Computed values

Compound & System & Functional & Remark & Result \\
\hline
BP (F-43m) with Si on 6.25% of the B sites (2.7×10²¹ cm⁻³) & periodic array of neutral dopants, at the undoped r2SCAN lattice, no spin-orbit coupling & LAK on r²SCAN geometries & not checked against measurements & Fermi velocity relative to that of the undoped band, corrected for supercell zone folding 0.99; Bloch character of the unfolded band at the Fermi energy 97 %; silicon admixture in the band at the Fermi energy 5.7 %; pre-doping band weight on the replaced atom at E$_{F}$ 2.3 % \\
α-Ga2O3 (R-3c) with Si on 1.56% of the Ga sites (6.5×10²⁰ cm⁻³) & periodic array of neutral dopants, at the undoped r2SCAN lattice, no spin-orbit coupling & DFT-r2SCAN & not checked against measurements & Fermi velocity relative to that of the undoped band, corrected for supercell zone folding 1; Bloch character of the unfolded band at the Fermi energy 99 %; silicon admixture in the band at the Fermi energy 0.4 %; pre-doping band weight on the replaced atom at E$_{F}$ 0.8 % \\
GaN (P63mc) with B on 6.25% of the Ga sites (2.7×10²¹ cm⁻³) & periodic array of neutral dopants, at the undoped r2SCAN lattice, no spin-orbit coupling & LAK on r²SCAN geometries & not checked against measurements & doped-to-undoped conduction band velocity ratio at the filling level for one electron per dopant, corrected for supercell band folding 0.88; spectral weight of the unfolded conduction band at the level corresponding to one electron per dopant 76 %; fraction of conduction-band weight on boron at the level one electron per dopant would fill to 5.2 %; percentage contribution of the replaced atom to the undoped conduction band, at the level it would fill to if each dopant gave one electron 2.3 % \\
ZnTe (F-43m) with As replacing 3.12% of the Te atoms (5.6×10²⁰ cm⁻³) & without spin-orbit coupling, r2SCAN+rVV10 cell size and shape kept as before doping, periodically spaced neutral dopants & DFT-r2SCAN & not checked against measurements & Fermi velocity relative to that of the undoped band, corrected for supercell zone folding 0.99; Bloch character of the unfolded band at the Fermi energy 94 %; arsenic admixture in the band at the Fermi energy 4.8 %; pre-doping band weight on the replaced atom at E$_{F}$ 2.6 % \\
1.4×10²¹ cm⁻³ Cd-doped InAlP$_{2}$ (P-4m2 host, Al-site dopant fraction 12.5%) & ordered alloy, neutral dopants in a periodic supercell, undoped r2SCAN lattice parameters, without SOC & HSE06 on r²SCAN geometries & not checked against measurements; the band is ill-defined at some k-points; the mass is rough, as the band is strongly mixed & Fermi velocity relative to that of the undoped band, corrected for supercell zone folding 1.04 \\
La-doped InGaZnO$_{4}$ (R3m, 11.1% of In sites substituted, 1.4×10²¹ cm⁻³) & crystal with separate Ga and Zn layers, neutral dopants in a periodic supercell, undoped r2SCAN lattice parameters, without SOC & HSE06 on r²SCAN geometries & not checked against measurements & doped-to-undoped conduction band velocity ratio at the filling level for one electron per dopant, corrected for supercell band folding 1.01; spectral weight of the unfolded conduction band at the level corresponding to one electron per dopant 94 %; fraction of conduction-band weight on lanthanum at the level one electron per dopant would fill to 0.4 %; percentage contribution of the replaced atom to the undoped conduction band, at the level it would fill to if each dopant gave one electron 2.9 % \\
BAs (space group F-43m) doped with C to 2.3×10²¹ cm⁻³ (6.25% substitution of As) & periodic charge-neutral doping, pristine r2SCAN lattice constants, SOC not included & DFT-r2SCAN & not checked against measurements & Fermi velocity relative to that of the undoped band, corrected for supercell zone folding 0.98; Bloch character of the unfolded band at the Fermi energy 95 %; carbon admixture in the band at the Fermi energy 2.9 %; pre-doping band weight on the replaced atom at E$_{F}$ 3.5 % \\
ZnSe (F-43m) with Ga on 1.56% of the Zn sites (3.4×10²⁰ cm⁻³) & periodic array of neutral dopants, at the undoped r2SCAN lattice, no spin-orbit coupling & TASK on r²SCAN geometries & not checked against measurements; its carriers are neither clearly free nor bound & doped-to-undoped conduction band velocity ratio at the filling level for one electron per dopant, corrected for supercell band folding 0.87; spectral weight of the unfolded conduction band at the level corresponding to one electron per dopant 72 %; fraction of conduction-band weight on gallium at the level one electron per dopant would fill to 11 %; percentage contribution of the replaced atom to the undoped conduction band, at the level it would fill to if each dopant gave one electron 0.7 % \\
SiGe (F-43m) with Zn replacing 3.12% of the Ge atoms (7.3×10²⁰ cm⁻³) & ordered alloy, neutral dopants in a periodic supercell, undoped r2SCAN lattice parameters, without SOC & LAK on r²SCAN geometries & not checked against measurements; the band is ill-defined at some k-points; the mass is rough, as the band is strongly mixed & Fermi velocity relative to that of the undoped band, corrected for supercell zone folding 0.94 \\
c-SrTiO$_{3}$:La (Pm-3m) with La_Sr on 6.25% of Sr sites, 1.0×10²¹ cm⁻³ & periodic charge-neutral doping, pristine r2SCAN lattice constants, SOC not included & HSE06 on r²SCAN geometries & not checked against measurements; forms that distort the whole host were lower & Fermi velocity relative to that of the undoped band, corrected for supercell zone folding 1; Bloch character of the unfolded band at the Fermi energy 99 %; lanthanum admixture in the band at the Fermi energy 0.3 %; pre-doping band weight on the replaced atom at E$_{F}$ 0.1 % \\
InSb (F-43m) with Cd on 1.56% of the In sites (2.3×10²⁰ cm⁻³) & periodic array of neutral dopants, at the undoped r2SCAN+rVV10 lattice, no spin-orbit coupling & TASK on r²SCAN geometries & not checked against measurements & Fermi velocity relative to that of the undoped band, corrected for supercell zone folding 0.98; Bloch character of the unfolded band at the Fermi energy 96 %; cadmium admixture in the band at the Fermi energy 0.9 %; pre-doping band weight on the replaced atom at E$_{F}$ 0.3 % \\
CdTe (F-43m) with Al on 1.56% of the Cd sites (2.3×10²⁰ cm⁻³) & periodic array of neutral dopants, at the undoped r2SCAN+rVV10 lattice, no spin-orbit coupling & DFT-r2SCAN & not checked against measurements & Fermi velocity relative to that of the undoped band, corrected for supercell zone folding 0.99; Bloch character of the unfolded band at the Fermi energy 94 %; aluminum admixture in the band at the Fermi energy 2.0 %; pre-doping band weight on the replaced atom at E$_{F}$ 0.7 % \\
P4̅m2 InAlP$_{2}$ with S at 6.8×10²⁰ cm⁻³ on 3.12% of P sites & ordered alloy, neutral dopants in a periodic supercell, undoped r2SCAN lattice parameters, without SOC & DFT-r2SCAN & not checked against measurements & Fermi velocity relative to that of the undoped band, corrected for supercell zone folding 0.98; Bloch character of the unfolded band at the Fermi energy 85 %; sulfur admixture in the band at the Fermi energy 3.8 %; pre-doping band weight on the replaced atom at E$_{F}$ 1.2 % \\
GaP (F-43m) with S replacing 1.56% of the P atoms (3.9×10²⁰ cm⁻³) & periodic charge-neutral doping, pristine r2SCAN lattice constants, SOC not included & TASK on r²SCAN geometries & not checked against measurements & Fermi velocity relative to that of the undoped band, corrected for supercell zone folding 0.99; Bloch character of the unfolded band at the Fermi energy 86 %; sulfur admixture in the band at the Fermi energy 3.1 %; pre-doping band weight on the replaced atom at E$_{F}$ 0.6 % \\
α-Ga$_{2}$O$_{3}$ (R-3c) with 1.56 % of the Ga atoms substituted by Ta, i.e. 6.5×10²⁰ Ta per cm³ & neutral dopant array, unrelaxed cell (undoped r2SCAN lattice), site symmetry 1, SOC off & LAK on r²SCAN geometries & not checked against measurements; another form is close in energy, and other methods may prefer it & Fermi velocity relative to that of the undoped band, corrected for supercell zone folding 0.98; Bloch character of the unfolded band at the Fermi energy 98 %; tantalum admixture in the band at the Fermi energy 0.8 %; pre-doping band weight on the replaced atom at E$_{F}$ 0.9 % \\
InAlP2 (P-4m2) with Si on 3.12% of the Al sites (3.4×10²⁰ cm⁻³) & ordered alloy, periodic array of neutral dopants, at the undoped r2SCAN lattice, no spin-orbit coupling & LAK on r²SCAN geometries & not checked against measurements & band velocity relative to the undoped band's (corrected for the array's band folding, conduction band, at the level that 0.5 electrons per dopant would reach) 0.94; spectral weight kept by the unfolded band (conduction band, at the level that 0.5 electrons per dopant would reach) 88 %; share of the band on Si (conduction band, at the level that 0.5 electrons per dopant would reach) 5.4 %; share of the band on the replaced atom before doping (conduction band, at the level that 0.5 electrons per dopant would reach) 0.6 % \\